DFT results

r2SCAN meta-GGA run on Rb2PbNpO6 [No. 225] finished: electron DOS effective mass = 4.5 mₑ, electron effective density of states (Nc) at 300 K = 2.4e+20 cm⁻³, energy difference from the first conduction band to the next with the same spin = 0.13 eV, m*_DOS,h = 36 mₑ, Nv at 300 K = 5.5e+21 cm⁻³, spacing between the uppermost valence band and the next one of like spin = 0.32 eV
r2SCAN+U+rVV10 run on KAg2MnCl8 [No. 2] finished: electron DOS effective mass = 4.9 mₑ, electron effective density of states (Nc) at 300 K = 2.8e+20 cm⁻³, energy difference from the first conduction band to the next with the same spin = 0.20 eV, effective mass of a hole (m*h) = 3.0 mₑ, m*_DOS,h = 6.4 mₑ, Nv at 300 K = 4.1e+20 cm⁻³
r2SCAN meta-GGA run on Na3ZnH5 [No. 140] finished: electron DOS effective mass = 2.6 mₑ, electron effective density of states (Nc) at 300 K = 1.1e+20 cm⁻³, energy separation to the next conduction band = 0.00 eV, effective mass of a hole (m*h) = 1.3 mₑ, m*_DOS,h = 1.2 mₑ, Nv at 300 K = 3.4e+19 cm⁻³
r2SCAN meta-GGA run on Ba3In2O6 [No. 139] finished: electron DOS effective mass = 0.41 mₑ, electron effective density of states (Nc) at 300 K = 6.5e+18 cm⁻³, energy separation to the next conduction band = 1.56 eV, effective mass of a hole (m*h) = 1.0 mₑ, m*_DOS,h = 2.3 mₑ, Nv at 300 K = 8.5e+19 cm⁻³
r2SCAN meta-GGA run on Na2MgPt2O6 [No. 12] finished: electron DOS effective mass = 3.1 mₑ, electron effective density of states (Nc) at 300 K = 1.4e+20 cm⁻³, energy separation to the next conduction band = 0.43 eV, effective mass of a hole (m*h) = 2.1 mₑ, m*_DOS,h = 2.5 mₑ, Nv at 300 K = 1e+20 cm⁻³
r2SCAN meta-GGA run on YbThSi2O7 [C2] finished: electron DOS effective mass = 0.81 mₑ, electron effective density of states (Nc) at 300 K = 1.8e+19 cm⁻³, energy separation to the next conduction band = 0.81 eV, energy spacing of the two uppermost valence bands = 0.01 eV
r2SCAN meta-GGA run on NaInP2S7 [No. 5] finished: electron DOS effective mass = 3.5 mₑ, electron effective density of states (Nc) at 300 K = 1.6e+20 cm⁻³, energy separation to the next conduction band = 0.59 eV, effective mass of a hole (m*h) = 1.2 mₑ, m*_DOS,h = 1.8 mₑ, Nv at 300 K = 6e+19 cm⁻³
r2SCAN+U run on Mg6CoO8 [Fm-3m] finished: electron DOS effective mass = 2.5 mₑ, electron effective density of states (Nc) at 300 K = 1e+20 cm⁻³, energy difference from the first conduction band to the next with the same spin = 0.04 eV, effective mass of a hole (m*h) = 7.4 mₑ, m*_DOS,h = 11 mₑ, Nv at 300 K = 9.3e+20 cm⁻³
r2SCAN+U+rVV10 run on KCoI3 [No. 194] finished: electron DOS effective mass = 7.0 mₑ, electron effective density of states (Nc) at 300 K = 4.7e+20 cm⁻³, energy difference from the first conduction band to the next with the same spin = 0.00 eV, effective mass of a hole (m*h) = 1.1 mₑ, m*_DOS,h = 1.1 mₑ, Nv at 300 K = 2.7e+19 cm⁻³
r2SCAN+rVV10 run on Rb2NbSe2S [No. 12] finished: electron DOS effective mass = 1.7 mₑ, electron effective density of states (Nc) at 300 K = 5.7e+19 cm⁻³, energy separation to the next conduction band = 0.43 eV, effective mass of a hole (m*h) = 2.8 mₑ, m*_DOS,h = 6.1 mₑ, Nv at 300 K = 3.8e+20 cm⁻³
r2SCAN+U run on PbMn(SO4)2 [P43212] finished: electron DOS effective mass = 6.8 mₑ, electron effective density of states (Nc) at 300 K = 4.4e+20 cm⁻³, energy difference from the first conduction band to the next with the same spin = 0.00 eV, effective mass of a hole (m*h) = 4.5 mₑ, m*_DOS,h = 12 mₑ, Nv at 300 K = 1e+21 cm⁻³
r2SCAN+rVV10 run on GaBrCl [No. 12] finished: electron DOS effective mass = 0.86 mₑ, electron effective density of states (Nc) at 300 K = 2e+19 cm⁻³, energy separation to the next conduction band = 0.88 eV, effective mass of a hole (m*h) = 1.3 mₑ, m*_DOS,h = 4.3 mₑ, Nv at 300 K = 2.2e+20 cm⁻³
r2SCAN meta-GGA run on PaGeO4F [C2/m] finished: electron DOS effective mass = 22 mₑ, electron effective density of states (Nc) at 300 K = 2.6e+21 cm⁻³, energy separation to the next conduction band = 0.00 eV, effective mass of a hole (m*h) = 2.6 mₑ, m*_DOS,h = 3.8 mₑ, Nv at 300 K = 1.9e+20 cm⁻³
r2SCAN+rVV10 run on ordered MgSe0.75S0.25 [No. 160] finished: electron DOS effective mass = 0.23 mₑ, electron effective density of states (Nc) at 300 K = 2.8e+18 cm⁻³, energy separation to the next conduction band = 1.29 eV, effective mass of a hole (m*h) = 2.0 mₑ, m*_DOS,h = 3.8 mₑ, Nv at 300 K = 1.9e+20 cm⁻³
r2SCAN+rVV10 run on SrAs [No. 61] finished: electron DOS effective mass = 0.67 mₑ, electron effective density of states (Nc) at 300 K = 1.4e+19 cm⁻³, energy separation to the next conduction band = 0.00 eV, effective mass of a hole (m*h) = 0.91 mₑ, m*_DOS,h = 1.3 mₑ, Nv at 300 K = 3.6e+19 cm⁻³
r2SCAN+rVV10 run on InP5 [No. 26] finished: electron DOS effective mass = 0.84 mₑ, electron effective density of states (Nc) at 300 K = 1.9e+19 cm⁻³, energy separation to the next conduction band = 0.23 eV, effective mass of a hole (m*h) = 0.76 mₑ, m*_DOS,h = 1.6 mₑ, Nv at 300 K = 4.9e+19 cm⁻³
r2SCAN meta-GGA run on RbEuW2O8 [No. 15] finished: electron DOS effective mass = 11 mₑ, electron effective density of states (Nc) at 300 K = 8.6e+20 cm⁻³, energy difference from the first conduction band to the next with the same spin = 0.01 eV, effective mass of a hole (m*h) = 6.8 mₑ, m*_DOS,h = 5.5 mₑ, Nv at 300 K = 3.3e+20 cm⁻³
r2SCAN+U+rVV10 run on Tl2SrMnCl6 [No. 148] finished: electron DOS effective mass = 0.92 mₑ, electron effective density of states (Nc) at 300 K = 2.2e+19 cm⁻³, energy difference from the first conduction band to the next with the same spin = 0.27 eV, effective mass of a hole (m*h) = 31 mₑ, m*_DOS,h = 20 mₑ, Nv at 300 K = 2.3e+21 cm⁻³
r2SCAN meta-GGA run on orthorhombic perovskite NaOsO3 finished: electron DOS effective mass = 1.7 mₑ, electron effective density of states (Nc) at 300 K = 5.4e+19 cm⁻³, energy difference from the first conduction band to the next with the same spin = 0.00 eV, effective mass of a hole (m*h) = 2.5 mₑ, m*_DOS,h = 6.1 mₑ, Nv at 300 K = 3.8e+20 cm⁻³
r2SCAN+rVV10 run on RbBiMgTe3 [P21/m] finished: electron DOS effective mass = 0.49 mₑ, electron effective density of states (Nc) at 300 K = 8.6e+18 cm⁻³, energy separation to the next conduction band = 0.33 eV, effective mass of a hole (m*h) = 0.77 mₑ, m*_DOS,h = 2.3 mₑ, Nv at 300 K = 8.5e+19 cm⁻³
r2SCAN meta-GGA run on orthorhombic CBTi finished: electron DOS effective mass = 2.4 mₑ, electron effective density of states (Nc) at 300 K = 9.2e+19 cm⁻³, energy separation to the next conduction band = 0.00 eV, effective mass of a hole (m*h) = 7.5 mₑ, m*_DOS,h = 12 mₑ, Nv at 300 K = 1e+21 cm⁻³
r2SCAN meta-GGA run on Ba2ErCu3O6 [No. 123] finished: electron DOS effective mass = 2.4 mₑ, electron effective density of states (Nc) at 300 K = 9.1e+19 cm⁻³, energy difference from the first conduction band to the next with the same spin = 0.00 eV, effective mass of a hole (m*h) = 3.1 mₑ, m*_DOS,h = 9.2 mₑ, Nv at 300 K = 7e+20 cm⁻³
r2SCAN+rVV10 run on K3HfS3 [No. 12] finished: electron DOS effective mass = 1.6 mₑ, electron effective density of states (Nc) at 300 K = 4.9e+19 cm⁻³, energy separation to the next conduction band = 0.27 eV, effective mass of a hole (m*h) = 0.90 mₑ, m*_DOS,h = 2.6 mₑ, Nv at 300 K = 1.1e+20 cm⁻³
r2SCAN meta-GGA run on Rb3CuO2 [No. 14] finished: electron DOS effective mass = 0.76 mₑ, electron effective density of states (Nc) at 300 K = 1.7e+19 cm⁻³, energy separation to the next conduction band = 0.76 eV, effective mass of a hole (m*h) = 36 mₑ, m*_DOS,h = 23 mₑ, Nv at 300 K = 2.7e+21 cm⁻³
r2SCAN+rVV10 run on C13H9AuCl3N [No. 2] finished: electron DOS effective mass = 2.8 mₑ, electron effective density of states (Nc) at 300 K = 1.2e+20 cm⁻³, energy separation to the next conduction band = 0.03 eV, effective mass of a hole (m*h) = 17 mₑ, m*_DOS,h = 13 mₑ, Nv at 300 K = 1.2e+21 cm⁻³
r2SCAN meta-GGA run on Ba8SrCa3W4O24 [P-1] finished: electron DOS effective mass = 1.7 mₑ, electron effective density of states (Nc) at 300 K = 5.6e+19 cm⁻³, energy separation to the next conduction band = 0.01 eV, effective mass of a hole (m*h) = 6.4 mₑ, m*_DOS,h = 8.2 mₑ, Nv at 300 K = 5.9e+20 cm⁻³
r2SCAN meta-GGA run on GaCr3Se5 [No. 12] finished: electron DOS effective mass = 2.8 mₑ, electron effective density of states (Nc) at 300 K = 1.2e+20 cm⁻³, energy difference from the first conduction band to the next with the same spin = 0.00 eV, energy separation to the opposite-spin conduction band minimum = 0.74 eV, effective mass of a hole (m*h) = 1.4 mₑ, m*_DOS,h = 1.0 mₑ
r2SCAN+U run on spinel cobalt manganite finished: electron DOS effective mass = 1.9 mₑ, electron effective density of states (Nc) at 300 K = 6.5e+19 cm⁻³, energy difference from the first conduction band to the next with the same spin = 0.06 eV, effective mass of a hole (m*h) = 3.6 mₑ, m*_DOS,h = 7.8 mₑ, Nv at 300 K = 5.5e+20 cm⁻³
r2SCAN+rVV10 run on Ba2TeSe4 [P21/m] finished: electron DOS effective mass = 0.54 mₑ, electron effective density of states (Nc) at 300 K = 1e+19 cm⁻³, energy separation to the next conduction band = 0.39 eV, effective mass of a hole (m*h) = 0.97 mₑ, m*_DOS,h = 2.3 mₑ, Nv at 300 K = 8.7e+19 cm⁻³
r2SCAN meta-GGA run on strontium hexafluoroarsenate (Sr(AsF6)2) [No. 122] finished: electron DOS effective mass = 1.1 mₑ, electron effective density of states (Nc) at 300 K = 3e+19 cm⁻³, energy separation to the next conduction band = 0.50 eV, energy spacing of the two uppermost valence bands = 0.00 eV
r2SCAN meta-GGA run on strontium aluminosilicate (SrAl2Si2O8) [No. 165] finished: electron DOS effective mass = 0.48 mₑ, electron effective density of states (Nc) at 300 K = 8.3e+18 cm⁻³, energy separation to the next conduction band = 0.53 eV, effective mass of a hole (m*h) = 3.0 mₑ, m*_DOS,h = 5.1 mₑ, Nv at 300 K = 2.9e+20 cm⁻³
r2SCAN+rVV10 run on Zn3I2Cl4 [No. 115] finished: electron DOS effective mass = 0.38 mₑ, electron effective density of states (Nc) at 300 K = 5.9e+18 cm⁻³, energy separation to the next conduction band = 0.65 eV, effective mass of a hole (m*h) = 0.90 mₑ, m*_DOS,h = 3.7 mₑ, Nv at 300 K = 1.8e+20 cm⁻³